DFT results

Ca₂RhAgN in P4/mmm was studied in DFT-r2SCAN, where its phonon energy at 50% accumulation of the 77 K electrical resistivity equals 7.8 meV. Within DFT-r2SCAN, Zr₄Pd₂N in Fd-3m is found to have a phonon energy at 50% accumulation of the 77 K electrical resistivity of 9.8 meV. Within DFT-r2SCAN, Nb₄CoP in P4/mcc is found to have a phonon energy at 50% accumulation of the 77 K electrical resistivity of 18 meV. ScZr₃Sn₂C₂ in P3m1 was studied in PBEsol+SOC, where its phonon energy at 50% accumulation of the 77 K electrical resistivity equals 12 meV. La₂PtAuAl₆ in P4mm was studied in PBEsol+SOC, where its phonon energy at 50% accumulation of the 77 K electrical resistivity equals 11 meV. Sc5Ge3S in P63/mcm was studied in DFT-r2SCAN, where its phonon energy at 50% accumulation of the 77 K electrical resistivity equals 16 meV. Within DFT-r2SCAN, V₂GaC MAX phase is found to have a phonon energy at 50% accumulation of the 77 K electrical resistivity of 20 meV. Within DFT-r2SCAN, Zr2InC MAX phase in P63/mmc is found to have a phonon energy at 50% accumulation of the 77 K electrical resistivity of 12 meV. TaRu₃ in I4/mmm was studied in PBEsol+SOC, where its phonon energy at 50% accumulation of the 77 K electrical resistivity equals 16 meV. Within DFT-r2SCAN, BaRuP in P4/nmm is found to have a phonon energy at 50% accumulation of the 77 K electrical resistivity of 9.9 meV. Within DFT-r2SCAN, V₆RhGa in Pm-3 is found to have a phonon energy at 50% accumulation of the 77 K electrical resistivity of 22 meV. Sm₃Rh₂ in R-3 was studied in DFT-r2SCAN, where its phonon energy at 50% accumulation of the 77 K electrical resistivity equals 7.5 meV. HfSiSe in P4/nmm was studied in PBEsol+SOC, where its phonon energy at 50% accumulation of the 77 K electrical resistivity equals 16 meV. BaNi₂Ge in Pmmn was studied in DFT-r2SCAN, where its phonon energy at 50% accumulation of the 77 K electrical resistivity equals 12 meV. Within DFT-r2SCAN, BaAuGe3 in I4mm is found to have a phonon energy at 50% accumulation of the 77 K electrical resistivity of 11 meV. Within DFT-r2SCAN, Sc₂HfAl₉ in P4/mmm is found to have a phonon energy at 50% accumulation of the 77 K electrical resistivity of 21 meV. Within DFT-r2SCAN, ScNiC₂ in P4/nmm is found to have a phonon energy at 50% accumulation of the 77 K electrical resistivity of 17 meV. HfZr2N3 in P-3m1 was studied in PBEsol+SOC, where its phonon energy at 50% accumulation of the 77 K electrical resistivity equals 21 meV. CsCl-type TaW was studied in PBEsol+SOC, where its phonon energy at 50% accumulation of the 77 K electrical resistivity equals 18 meV. IrSb in P6₃/mmc was studied in DFT-r2SCAN, where its phonon energy at 50% accumulation of the 77 K electrical resistivity equals 6.7 meV. Within DFT-r2SCAN, Au4Al in P213 is found to have a phonon energy at 50% accumulation of the 77 K electrical resistivity of 5.5 meV. CaCo₂Si₂ in I4/mmm was studied in DFT-r2SCAN, where its phonon energy at 50% accumulation of the 77 K electrical resistivity equals 20 meV. Pd₄S in P-42₁c was studied in DFT-r2SCAN, where its phonon energy at 50% accumulation of the 77 K electrical resistivity equals 11 meV. CaNi₂Zn₃ in P6/mmm was studied in DFT-r2SCAN, where its phonon energy at 50% accumulation of the 77 K electrical resistivity equals 15 meV. Zr₃SiC in Cmcm was studied in DFT-r2SCAN, where its phonon energy at 50% accumulation of the 77 K electrical resistivity equals 19 meV. Zr5ZnSb3 in P63/mcm was studied in DFT-r2SCAN, where its phonon energy at 50% accumulation of the 77 K electrical resistivity equals 14 meV. LaOs₂Si₂ in I4/mmm was studied in PBEsol+SOC, where its phonon energy at 50% accumulation of the 77 K electrical resistivity equals 13 meV. NaTl-type LiGa was studied in DFT-r2SCAN (remark: Its bands change steeply within kT of the Fermi level, as in a semimetal, so the values depend strongly on where the functional puts the bands' edges), where its phonon energy at 50% accumulation of the 77 K electrical resistivity equals 9.9 meV. PdPtAuIn in Pmmm was studied in PBEsol+SOC, where its phonon energy at 50% accumulation of the 77 K electrical resistivity equals 10 meV. Er₃Ni₆Ga₂ in Im-3m was studied in DFT-r2SCAN, where its phonon energy at 50% accumulation of the 77 K electrical resistivity equals 13 meV. Within DFT-r2SCAN, In₃SbTe₂ in Immm is found to have a phonon energy at 50% accumulation of the 77 K electrical resistivity of 10 meV. Co2Si-type Pd₂Sn was studied in DFT-r2SCAN, where its phonon energy at 50% accumulation of the 77 K electrical resistivity equals 8.2 meV.